Simulation summary

Al₅GaN₅As (P1); DFT (PBEsol); lowest optical phonon frequency at Γ (imaginary shown as negative) 157.7 cm^-1
Zr4P (Pm-3m); MS2 (remark: doubtful: it includes the strain energy of another functional's geometry); E_f -0.33 eV/atom
Ba2SrInO (P4/mmm); DFT-LDA; atomic volume 29.2 Å³/atom
Pd₆Se (R3̄m), +2% strain applied along the [11̄00] axis; r2SCAN meta-GGA; lattice parameter along the a axis 4.480 angstrom; unit-cell parameter c 19.00 angstrom; volumetric mass density 11.06 g/cm^3; average nearest-neighbor distance 2.632 angstrom; minimum first-shell distance around Pd 2.560 angstrom; longest Pd–neighbour distance in the first coordination sphere 3.272 angstrom
Cu₃AsS₂Se₂ (Fmm2), biaxially strained by +0.8% in the (100) plane; r2SCAN meta-GGA; calculated Eg 0.00 eV
zinc-blende HgS; MS1; E_f -0.13 eV/atom [observed: formation enthalpy -53.6 kJ/mol (metacinnabar, 298 K)]
A7 P (R-3m), -1% biaxial strain in the (0001) plane; r²SCAN+D3(BJ); out-of-plane strain ε⊥ for the (0001) orientation 0.628 %
Cu₂ZnSiS₂Se₂ (P1); r2SCAN meta-GGA; E_f -0.59 eV/atom
Ti₅In₃ (Cmmm); DFT (PBEsol); bulk modulus B 110 GPa
WPt₄Cu₃ (I4/mmm); HSE06 hybrid DFT (remark: doubtful: it includes the strain energy of another functional's geometry); E_f -0.24 eV/atom
CoAg₆Al (P4/mmm); WC; DOS within ~0.4 eV of EF 0.589 states/eV per atom; largest single-site spin moment (m_max) 1.727 Bohr magnetons
SnPtS₄ (P4̄m2), +1% strain applied along the [001] axis; HSE06 hybrid DFT; atomic volume 22.0 Å³/atom
HfSn₃O₈ (C2/m); revTPSS; mh* (harmonic average over directions) 1.501 mₑ
CsTl₂NbS₄ (I4̄2m); r²SCANh; calculated Eg 3.46 eV
C₃₆H₂₂Br₃N₁₀ (P1̄), pressure: 0.5 GPa; DFT-LDA; largest single-site spin moment (m_max) 0.008 Bohr magnetons
Pd₅AuCd₂ (I4/mmm); r2SCAN meta-GGA; atomic volume 16.3 Å³/atom